Compound  Space group  System  Method  Remark  Result
tetragonal Rh4Fe  I4/mmm  -  HSE  not the ground state  largest on-site spin moment 3.601 Bohr magnetons
thortveitite-type calcium pyroarsenate  -  -  MACE-MPA-0+D3(BJ) (machine-learned potential)  -  V/N 14.6 A^3/atom
triclinic AuRh2Mg8  P-1  v(Mg)× center (next to 1 Au, 6 Mg and 3 Rh), 33-atom supercell  GGA-PBEsol  -  average DOS within approximately ±0.4 eV of the Fermi level 0.395 states/eV per atom
cubic LuLiRb2Cl6  Fm-3m  v(Lu)× center, 40-atom supercell  AM05  -  M_tot per cell 0.999 Bohr magnetons; largest on-site spin moment 0.181 Bohr magnetons
orthorhombic MnZrGe  Pnma  -  PBEsol+DMFT  -  highest long-lived on-site d-electron moment in the paramagnetic (PM) phase 2.121 Bohr magnetons; maximum instantaneous local moment of a d shell 2.754 Bohr magnetons
hexagonal cesium cobalt trichloride  P63/mmc  Fe(Co) center, sublattice concentration 1/6  GGA-PBEsol  -  average DOS within approximately ±0.4 eV of the Fermi level 0.650 states/eV per atom; spin polarization around the Fermi energy -86.75 %; M_tot per cell 19 Bohr magnetons; largest on-site spin moment 3.611 Bohr magnetons
rhombohedral AuPd3Mg4  R-3m  -  GGA-PBEsol  -  average DOS within approximately ±0.4 eV of the Fermi level 0.354 states/eV per atom
Sr7H12Br2  P-6  neutral Br vacancy (15-fold site), 63-atom cell  GGA-PBEsol  -  M_tot per cell 1 Bohr magnetons; largest on-site spin moment 0.015 Bohr magnetons
TaRuB  Pmma  Hf substituting for Ta (11-fold site), 1 in 12  PET-OMat-S (machine-learned potential)  -  energy of substitution -0.66 eV
LaYSeS  R3m  (11-20) surface, 4.0 Å film  GGA-PBEsol  -  calculated band gap 0.00 eV
ScFe4Si2  P42/mnm  (001) surface, 3.7 Å film  r²SCAN  doubtful: it includes the strain energy of another functional's geometry  surface energy per unit area 2.09 J/m^2
Pt5In  P-62m  Co substituting for Pt (next to 3 In and 9 Pt), 3.33% Co  r²SCAN  -  a 4.854 Å; c lattice constant 4.678 Å; average nearest-neighbor distance at the 12-coordinate dopant site 2.778 Å; ΔV/V (per-atom volumes) -0.414 %
tetragonal ZnAuYLa  P4mm  -  GGA-PBEsol  -  enthalpy of formation -0.56 eV per atom
rhombohedral CoIr  R3m  Ru(Co) center (site 4 of 4), 6.25% Ru-doped  r²SCAN  not the ground state  a 2.653 Å; c lattice constant 50.75 Å; average nearest-neighbor distance at the 12-coordinate dopant site 2.652 Å; ΔV/V (per-atom volumes) 0.335 %
hexagonal AlPtCa  P-62m  -  GGA-PBEsol  -  lowest zone-centre optic mode frequency (negative when imaginary) 74.76 cm-1
monoclinic ordered Ca3Sn0.25Si0.75O  Pm  -  GGA-PBEsol  -  calculated band gap 0.00 eV
hexagonal Rh3Y2Si  P63/mmc  -  optB86b-vdW  -  average DOS within approximately ±0.4 eV of the Fermi level 0.522 states/eV per atom
hexagonal CaC6  P63/mmc  v(C)× center, Ca-rich limit, 42-atom supercell  SCAN+rVV10  doubtful: it includes the strain energy of another functional's geometry  E_form 3.77 eV
monoclinic CoRb2I4  P21/m  v(Rb)× center (11-fold site), 28-atom supercell, elemental reference states  r²SCAN  -  E_form 4.13 eV
A15 AlV3  -  Ir(Al) center, sublattice concentration 1/8  r²SCAN  doubtful  M_tot per cell 8.477 Bohr magnetons
SnIn2Rh2  -  (10-10) slab, film thickness ~8 Å, plane indexed on the ordered lattice, Al replacing the outermost In atoms  GGA-PBEsol  -  average nearest-neighbour interatomic distance 2.507 Å; thickness between the outermost atoms 5.961 Å; distance from a substituted site to the nearest host atom in the film 2.421 Å
Pd5Ni2  I4/mmm  -  MEAM (force field)  -  G_VRH 58.17 GPa; E_Hill 158.4 GPa; elastic stiffness constant C11 295.7 GPa; elastic stiffness constant C12 123.8 GPa; elastic stiffness constant C13 164.6 GPa; elastic stiffness constant C33 223.8 GPa
orthorhombic Hg3SnSe4  Pmn21  -  r²SCAN+D3(BJ)+SOC  doubtful: it includes the strain energy of another functional's geometry  enthalpy of formation -0.20 eV per atom
tetragonal GaMnGe(001) surface  I4/mmm  11.5 Å thin film  HSE12s  -  electron work function 4.66 eV